First-principles data

- beta-ZrF4 (100), reaction ZrI3* + F* → Zr vacancy + ZrFI3(g) at a top Zr atom (originally bonded to 6 F), 1.54 nm² cell: RPBE//r2SCAN+rVV10 (remark: not checked against measurements) desorption energy of the etch product -1.55 eV
- CH3CHC adsorbed on Si-terminated NiSi2(111): RPBE//rev-vdW-DF2 (remark: the same calculation in rev-vdW-DF2 missed its lab check) formation energy (against CH4(g) and H2(g)) 4.18 eV